HfNiSi [F4̄3m, #216]; DFT-r2SCAN; calculated energy band gap: 0.85 eV
La2AsTe [P4/mmm]; r2SCAN+rVV10; calculated energy band gap: 0.00 eV
F₆GeHg₃S₂ [C2/m, #12]; DFT-HSE06; calculated energy band gap: 4.06 eV
m = 4 monophosphate tungsten bronze O₈PW₂; DFT-HSE06; calculated energy band gap: 0.00 eV
CrNO₅Ta₂ [C2/m, #12]; DFT-HSE06; calculated energy band gap: 3.14 eV
AsClSi [R3m, #160]; r2SCAN+rVV10; calculated energy band gap: 2.25 eV
CaMg2Au4Zn [R-3m]; DFT-r2SCAN; calculated energy band gap: 0.00 eV
CrS₄Ta [P2/m, #10]; DFT-HSE06; calculated energy band gap: 0.22 eV
NaPtIO6 [P-31c]; DFT-HSE06; calculated energy band gap: 3.87 eV
C26H32N2O8 [P-1]; DFT-HSE06; calculated energy band gap: 4.25 eV
HgSn2Bi2 [I4/mmm]; DFT-HSE06; calculated energy band gap: 0.00 eV
Ba2BiNiO6 [Fm-3m]; r2SCAN+U; calculated energy band gap: 0.00 eV
MnIrAsO6 [P-31c]; r2SCAN+U; calculated energy band gap: 0.00 eV
BrKORb₂ [P4/mmm, #123]; DFT-HSE06; calculated energy band gap: 1.76 eV
Cl₄HgNb [P4/mcc, #124]; DFT-HSE06; calculated energy band gap: 0.00 eV
GdLiO₂ [P2₁/c, #14]; DFT-HSE06; calculated energy band gap: 5.33 eV